Simulation summary

According to rev-vdW-DF2, monoclinic PdCl₂ (palladium(II) chloride) (space group C2/m) has a formation energy of -0.57 eV per atom. Experimentally, PdCl2 (phase not stated) has a formation enthalpy of -172 kJ/mol, or -0.594 eV/atom.